Calculated properties

half-Heusler TiPtGe (space group F-43m), (110) in-plane biaxial strain of +2.4%, no out-of-plane cell relaxation by HSE06 hybrid DFT -> calculated smallest valence-to-conduction band gap at the same k-point 2.358 eV, hole effective mass (harmonic mean over directions) 0.590 mₑ, energy relative to the unstrained structure 23.58 meV per atom, mean in-plane stress (negative in compression) 8.551 GPa
CsKO8BrCl (space group R3m) by DFT-LDA -> calculated smallest valence-to-conduction band gap at the same k-point 3.163 eV
MgBe4SSe4 (space group R3m), +1% biaxial strain in the (10-10) plane by r2SCAN meta-GGA -> calculated smallest valence-to-conduction band gap at the same k-point 3.341 eV
ordered Hg0.6Zn0.4S (space group R3m) by HSE06 hybrid DFT -> calculated smallest valence-to-conduction band gap at the same k-point 1.011 eV